{"compound": "trigonal MgCd2O3", "space_group": "P-3m1, no. 164", "system": "+2% biaxial (0001) strain at constant perpendicular cell length", "method": "MACE-MPA-0 (machine-learned potential)", "energy relative to the unstrained cell [meV/atom]": 8.576, "mean in-plane stress, positive in tension [GPa]": 5.378}
{"compound": "rhombohedral Cr2VWMn4", "space_group": "R-3m, no. 166", "system": "+1.5% (0001) biaxial strain", "method": "revPBE", "density of states within about 0.2 eV of the Fermi level [states/eV per atom]": 1.340}
{"compound": "trigonal Ga2AsSb", "space_group": "P3m1, no. 156", "system": "+1% (0001) biaxial strain", "method": "r2SCANh", "remark": "doubtful: it includes the strain energy of another functional's geometry", "energy relative to the unstrained cell [meV/atom]": 7.736}
{"compound": "orthorhombic Si3GeSn2", "space_group": "Imm2, no. 44", "method": "PBE", "volume [Å³/atom]": 25.8}